Calculations on Ta on Hf's site next to interstitial H in monoclinic HfO2 (P21/c) (net spin 1 μB at charge +1 and 0 μB at charge 0, in a metastable form at charge +1) with HSE06 (remark: one charge is never the lowest (negative U); a lower electronic state was found; one vibration describes it poorly; the host also self-traps holes; such values missed their lab check) yield a full width at half maximum of the emission band at 0 K for hole capture at charge 0 of 0.52 eV.
Calculations on one impact of a neutral 50 eV Ar atom on Si(100)-(2×1), with one Br on each dimer atom (incident at 30° from the normal, on a line that passes 1.79 Å from Br 2.1 Å above the top and 1.40 Å from Si at the top, slab at 0 K) with r2SCAN (remark: not checked against measurements; one trajectory, not a mean) yield an E_final − E_initial (relaxed slab + outgoing species at rest vs. untouched slab + free projectile) of 3.51 eV.
Calculations on Ba on Zr's site in monoclinic ZrO2 (P21/c) (charge -1, spin 1/2, about C1 symmetry, nucleus: Zr with 7 O at 2.02 to 2.35 Å, 2.14 Å from the atom with the most spin) with HSE06 (remark: this charge is never the stable one; the isotropic part lacks core polarization) yield a ⁹¹Zr anisotropic hyperfine coupling constant b (A∥ = a + 2b) of -2.22 MHz.
Calculations on the gas-phase oxidative addition Rh(C2H4)Cp + HF → RhH(C2H4)CpF with PW6B95-D3(BJ)//ωB97X-D3(BJ) (remark: the same calculation in ωB97M-V missed its lab check on transition metals' reaction enthalpies) yield an enthalpy of reaction at 298 K of -44.2 kJ/mol.
With HSE06, we obtain for O-site Si in argutite (GeO2) (remark: a further charge may be stable) a highest stable charge state of 6 e.
With LAK on r2SCAN geometries, we obtain for an O atom (bonded to 1 Ga and 2 Zn; 3.77 Å from the defect) at an O vacancy holding one H (charge +1; as H on metal; the missing O was bonded to 4 Zn; nearest metals Zn at 2.0 Å, Zn at 2.0 Å, Zn at 2.9 Å, Zn at 2.9 Å and Zn at 3.3 Å) in amorphous In-Ga-Zn-O (In:Ga:Zn = 1:3:6) (remark: such values missed their lab check; a learned potential made the glass) a nuclear quadrupole coupling constant C_Q of ¹⁷O of 4.72 MHz.
Calculations on Cu in an interstitial position in Bi1 Sb1 Te3 (P2/m) (chemically ordered alloy) with HSE06 yield a shortest Cu–Te bond length, q = +1 of 2.60 angstrom.
With r2SCAN, we obtain for a suspended 0.48 nm diameter [001]-oriented nanowire of N1 W2 (I41/amd) (W8N4 per period, 12 atoms in total) (remark: magnetic here, unlike the bulk, perhaps spuriously) an average change in bond distances from the unrelaxed bulk cut to the optimized geometry of 1.2 % and a maximum internuclear distance across the wire of 3.3 angstrom.
Calculations on C-site Cu in β-SiC (neutral charge state, spin magnetic moment 3 μB) with r2SCAN + T-matrix and Boltzmann transport (remark: this method missed its lab check; leaves out scattering by the defect's spin or reorientation; may not be converged in the phonon mesh) yield a threshold defect concentration (10% decrease in lattice thermal conductivity κ_lat, 300 K) of 2.3e+18 cm^-3 and a threshold defect concentration (50% decrease in lattice thermal conductivity κ_lat, 300 K) of 6.1e+19 cm^-3.
Calculations on the vacancy adjacent to F in an interstitial position in Al (Fm-3m) with r2SCAN (remark: not checked against measurements) yield a formation energy relative to the most stable F site of 0.00 eV.
With DD-r2SCAN, we obtain for C on O's site in wurtzite ZnO (P63mc) (net spin 0 μB at charge +4 and 1 μB at charge +3) (remark: the same atoms are lower as another defect; one charge is never the lowest (negative U); an unsure charge correction) a transition level ε(4+/3+) measured from the VBM of 1.81 eV and a transition level ε(4+/3+) measured down from the CBM of 1.54 eV.
With ωB97X-D3(BJ), we obtain for the bimolecular gas-phase exchange SiH(CH2CH3)2(CH3) + Zn(C2H5)2 → SiH(CH2CH3)3 + Zn(C2H5)(CH3) an entropy of reaction at 298 K and 1 bar of -6.4 J/(mol K) and a ΔZPE_rxn of -0.5 kJ/mol.